crystal & symmetry & method & avg. NN distance at the Ca site (6 neighbors) [Å] \\
\hline
Ca$_3$S$_2$BrCl & Cm & DFT (PBEsol) & 2.819 \\
Ca4TaNbN6 & C2 & DFT (r2SCAN) & 2.454 \\
CaP4 & P21/c & DFT (r2SCAN) & 2.967 \\
CaCuF$_4$ & P2$_1$/c & hybrid DFT (HSE06) & 2.266 \\
CaPb$_2$I$_6$ & C2/m & r2SCAN+rVV10 & 3.142 \\